Computed values

orthorhombic F5GaKRb [Pmmm] | PET-MAD-S 1.6 (machine-learned potential) | compression modulus 30 GPa
cubic H6K2Si [Fm-3m] | MACE-MPA-0 (machine-learned potential) | lowest zone-centre optic mode frequency (negative when imaginary) 104.6 cm⁻¹
triclinic Cd2HgSSe2 [P1] | r²SCAN | crystallographic density Dx 6.114 g/cm³ | mean nearest-neighbor separation 2.588 Å | lattice parameter a 7.424 Å | lattice parameter b 7.426 Å | cell parameter along the c axis 7.426 Å | mean nearest-neighbour (NN) distance of cadmium for a coordination number of 4 2.615 Å
tetragonal ordered Y3ZnAl0.5In1.5 [I4mm] | PET-MAD-S 1.6 (machine-learned potential) | volume per atom 24.8 A^3/atom
monoclinic Cu2K2S4Th [C2/m], biaxially strained by +1.5% in the (100) plane | GGA-PBEsol (remark: without LO-TO splitting) | ω_max(Γ) 309 cm⁻¹
hexagonal HSY [P-6m2] | TM | calculated energy band gap 1.84 eV
LaNi2Ga [R-3m] | rev-vdW-DF2 | ΔHf -0.54 eV per atom
monoclinic ordered CaZn0.5Cd0.5Si [C2/m] | optB88-vdW (remark: doubtful: it includes the strain energy of another functional's geometry) | mixing energy relative to CaZnSi and CaCdSi in the P63/mmc structure 7.201 meV/atom
rhombohedral PtS6SnTi [R3] | SevenNet-0+D3(BJ) (machine-learned potential) (remark: doubtful: it relaxed to a cell whose proportions differ from the given one's by over 8%) | Hill shear modulus 13.09 GPa | polycrystalline Young's modulus (Hill) 35.68 GPa | elastic stiffness coefficient c11 103.4 GPa | elastic stiffness coefficient c12 42.99 GPa | elastic stiffness coefficient c13 25.40 GPa | elastic stiffness coefficient c33 43.09 GPa
rhombohedral ordered In0.75Ga0.25Te [R3m] | RS-DDH | calculated energy band gap 0.81 eV
monoclinic ordered AuAlSe0.5S1.5 [C2] | HISS | volume per atom 21.5 A^3/atom
RbKAg2Te2 [P-3m1] | optB88-vdW | mh* (harmonic average over directions) 0.141 m₀
cubic AcClS [F-43m] | GGA-PBEsol (remark: without LO-TO splitting) | ω_max(Γ) 223 cm⁻¹
hexagonal Dy2Ni2Te [P-6m2] | HSE | calculated energy band gap 0.00 eV
cubic AgHfIrSc [F-43m] | BLYP+SOC | calculated energy band gap 0.00 eV
monoclinic AlB2N3 [Cm] | PBEsol0 | calculated energy band gap 4.66 eV